formula, space group, theory, remark, formation energy [eV per atom]
tetragonal KAg2VO4, No. 121, HSE06, -, -1.5
orthorhombic Zr2CSi, No. 26, HSE06, -, -0.5
orthorhombic Ti4CN3, No. 47, HSE06, -, -1.7
monoclinic Lu7InO12, No. 6, r2SCAN, -, -3.5
rhombohedral yttrium scandate (YScO3), No. 161, SOGGA, doubtful: it includes the strain energy of another functional's geometry, -3.6
monoclinic MgBeCd4Se2Te4, No. 5, PET-OMAD-S+D3(BJ) (machine-learned potential), -, -0.4
monoclinic ordered CdPbP1.5Sb0.5, No. 5, r2SCAN, -, 0.0
rhombohedral ordered Cs0.5Rb0.5H, No. 160, mBEEF, -, -0.3
cubic Ti7Ge, No. 200, PET-OMat-S (machine-learned potential), -, -0.2
tetragonal La2NiAg, No. 123, PBEsol, -, -0.2
monoclinic CsRb2AuC4N4, No. 9, HSE06, -, -0.2
monoclinic Cd3PClI2, No. 6, MACE-MPA-0 (machine-learned potential), -, -0.6